Simulation summary

Crystal; Space group; Case; Functional; Remark; Surface energy [J/m²]
rhombohedral C3Hf4 (11-20) surface; R-3m; 4.9 Å thin film; DFT-HSE06; doubtful: it includes the strain energy of another functional's geometry; 3.27
trigonal NiO6RuSr (11-20) surface; P312; 5.0 Å thin film; DFT-PBEsol; -; 0.71
orthorhombic Au2HfPd (001) surface; Pmmn; 20.0 Å thin film; BLYP; doubtful: it includes the strain energy of another functional's geometry; 0.70
V6W5Mo; Immm; (001) surface, 6.4 Å film; PET-MAD-S 1.6 (machine-learned potential); -; 3.35